Computed values

BaMoO2 (P4/mmm) by r²SCAN+U → net spin moment 0.00 Bohr magnetons per atom
Lu3Y2P4 (P-3m1) by PBE → net spin moment 0.06 Bohr magnetons per atom
Cd3ZnS4 (P-4m2) by r²SCAN → net spin moment 0.00 Bohr magnetons per atom
FeGeO3 (P1) by r²SCAN+U → net spin moment 0.00 Bohr magnetons per atom
zinc blende BePo by HSE06 → net spin moment 0.00 Bohr magnetons per atom
CuMn7O12 (P1) by r²SCAN (remark: the magnetic order is undecided) → net spin moment 0.00 Bohr magnetons per atom
CrAsO4 (I41md) by PBE0 → net spin moment 0.00 Bohr magnetons per atom
MnAs2O4 (P21) by r²SCAN+U → net spin moment 0.00 Bohr magnetons per atom
Ba4Gd2Co2O11 (Cm) by r²SCAN → net spin moment 0.21 Bohr magnetons per atom
Ba2CaMg3P4 (P42/mcm) by r²SCAN+rVV10 → net spin moment 0.00 Bohr magnetons per atom
RbCu2I3 (Cmcm) by rev-vdW-DF2 → net spin moment 0.00 Bohr magnetons per atom
CaEu2BN3 (P4/mmm) by r²SCAN → net spin moment 2.00 Bohr magnetons per atom
BaHfCl6 (Fddd) by PBE → net spin moment 0.00 Bohr magnetons per atom
NaSrAs (P-62m) by PBE → net spin moment 0.00 Bohr magnetons per atom
KCu2O3 (Cmmm) by r²SCAN → net spin moment 0.00 Bohr magnetons per atom
ScVGe (I4/mmm) by r²SCAN → net spin moment 0.00 Bohr magnetons per atom